Calculated properties

We ran HSE06 on monoclinic Rb2Nd2US6 (rubidium neodymium uranium sulfide) in C2/m (remark: 4f levels left out) and found that its calculated least direct gap is 2.67 eV. We ran r²SCAN+U on triclinic FeCoP2O7 in P1 and found that its calculated least direct gap is 2.87 eV. We ran HSE06 on FeSc(AsO4)2 in I-4m2 and found that its calculated least direct gap is 3.87 eV. When orthorhombic Na3PaSe4 (sodium protactinium selenide) in Cmmm is calculated with r²SCAN+rVV10, the calculated least direct gap is 1.49 eV and the calculated band gap with spin-orbit coupling is 1.20 eV.